Simulation summary

Formula  Symmetry  Functional  Result
LaCo3Ga2  P6/mmm  DFT (r2SCAN)  nearest neighbours (Co–Ga) 2.46 Å; nearest neighbours (Co–Co) 2.50 Å; nearest neighbours (La–Co) 2.81 Å
rhombohedral HoNa₃Br₆  R3  r2SCAN+rVV10  nearest neighbours (Ho–Br) 2.77 Å; nearest neighbours (Na–Br) 2.88 Å
V5W4Al  P4/mmm  DFT (r2SCAN)  nearest neighbours (V–W) 2.60 Å; nearest neighbours (V–Al) 2.67 Å
orthorhombic Pd₆Ca₅P₆  Pmma  DFT (r2SCAN)  nearest neighbours (P–P) 2.21 Å; nearest neighbours (Pd–P) 2.32 Å; nearest neighbours (Ca–Pd) 3.05 Å; nearest neighbours (Ca–P) 3.08 Å
orthorhombic AlBi₃Te₆  Cmc2₁  r2SCAN+rVV10  nearest neighbours (Al–Te) 2.59 Å; nearest neighbours (Bi–Te) 3.12 Å
tetragonal Au₄Cu₁₅Ge  P4/mmm  DFT (r2SCAN)  nearest neighbours (Cu–Cu) 2.57 Å; nearest neighbours (Cu–Ge) 2.57 Å; nearest neighbours (Cu–Au) 2.63 Å
rhombohedral C₃₀H₄₁KO₆Si  R3m  r2SCAN+rVV10  nearest neighbours (H–C) 1.08 Å; nearest neighbours (C–C) 1.39 Å; nearest neighbours (C–O) 1.42 Å; nearest neighbours (H–Si) 1.58 Å; nearest neighbours (K–H) 2.66 Å
orthorhombic MnF₄  Pnma  r2SCAN+U+rVV10  nearest neighbours (Mn–F) 1.70 Å